Simulation summary

PbF4 (I4/mmm), sheet, 3 ML
functional: LDA
electron affinity: 9.12 eV

Hg2Zn4Se3Te3 (P3m1), point defect I_Te (site 2 of 3), sublattice concentration 1/9
functional: PBEsol
lattice constant a: 4.249 Å
lattice constant c: 21.27 Å
mean distance from the doped site to its 4 nearest neighbours: 3.016 Å
change in volume per atom: 2.064 %

Sn2S3Se (Cm), sheet, 1 layer
functional: PBE+D3
remark: doubtful
hole mass (harmonic mean over directions): 0.452 m_e

Na2Zn (I4/mcm)
functional: r2SCAN
density of states within about 0.2 eV of the Fermi level: 0.407 states/eV per atom

ordered MgS0.5Se0.5 (P-4m2), point defect Te_Se, sublattice concentration 1/8
functional: r2SCAN
lattice constant a: 4.123 Å
lattice constant c: 5.815 Å
mean distance from the doped site to its 4 nearest neighbours: 2.724 Å
change in volume per atom: 1.628 %

ordered Hf0.8Ti0.2S2 (C2/m), sheet, 2 ML
functional: PBE+D3(BJ)
mean electron effective mass: 0.59 m_e

In4GaAs5 (Cm), neutral As vacancy (site 2 of 5), 30-atom cell
functional: PBEsol
mean outward shift of the defect site's first shell of neighbours: -0.354 Å
largest shift of a host atom: 0.451 Å

Ta2WMoAl12 (Pmmm)
functional: EAM (force field)
volume: 16.8 Å³/atom

MnCoSn2 (Fm-3m)
functional: LDA
remark: not the ground state
density of states within about 0.4 eV of the Fermi level: 1.312 states/eV per atom
spin polarisation near the Fermi level: -28.47 %
largest spin moment on one atom: 2.172 μB

Ga3Te2S (C2/m)
functional: HSE06@PBE
calculated band gap: 1.56 eV

Nb2HfO6(001) slab (P4_2/mnm), film thickness 17.9 Å
functional: SevenNet-0 (machine-learned potential)
surface energy: 1.04 J/m2

CaMnFeP2 (I-4m2)
functional: PBEsol
volume: 14.2 Å³/atom

ordered Sc0.75In0.25N (I4/mmm), neutral point defect v_Sc (site 2 of 2), 32 atoms/cell
functional: PBE
remark: doubtful: the moment doesn't fit the electron count, so bands are partly filled on this k-mesh
net spin moment of the cell: 1.148 μB
largest spin moment on one atom: 0.129 μB

Mn2SbPSe6 (R3)
functional: r2SCAN
remark: doubtful: it includes the strain energy of another functional's geometry
formation energy: -0.42 eV/atom

Mg3ZnO4 (R-3m), (11-20) surface, 7.5 Å film
functional: PBEsol
electron affinity: 3.29 eV

MoCrTe4 (P-6m2), neutral Te vacancy (next to 3 Cr), 24-atom cell, from the pure elements
functional: rev-vdW-DF2
formation energy: 0.56 eV

ordered Hf0.25Ti0.75O2 (P2), point defect Sn_Ti (site 2 of 3), sublattice concentration 1/6
functional: SevenNet-0+D3(BJ) (machine-learned potential)
substitution energy: 4.03 eV

CuPt-ordered In0.5Ga0.5P(11-20) slab, film thickness 4.1 Å
functional: PBEsol
calculated smallest direct gap: 1.985 eV
observed: bulk In0.5Ga0.5P (CuPt-ordered, R3m): band gap = 1.85 eV (298 K, ordered alloy, smallest gap observed)

PdTeSe (P3m1), neutral Pd vacancy, 27-atom cell
functional: r2SCAN
density of states within about 0.4 eV of the Fermi level: 0.419 states/eV per atom

RuNiCu (I4mm)
functional: MACE-MPA-0 (machine-learned potential)
elastic constant C44: 114.8 GPa
Poisson's ratio (Hill average): 0.314
longitudinal speed of sound in a polycrystal: 5.477 km/s
transverse speed of sound in a polycrystal: 2.850 km/s
elastic Debye temperature: 411.6 K

TiRh (R-3m), (11-20) surface, 10.2 Å film
functional: PBEsol
density of states within about 0.2 eV of the Fermi level: 1.073 states/eV per atom

NaBaPdH3 (P6_3/mmc)
functional: r2SCAN
calculated band gap: 1.75 eV

Sb4Se3Te3 (P-1), I substituting for Te (3-fold site), 1 in 9
functional: revPBE
remark: doubtful: it includes the strain energy of another functional's geometry
substitution energy: 0.14 eV

CsRbK2Nb4O12 (I4/mmm)
functional: r2SCAN
volume: 13.2 Å³/atom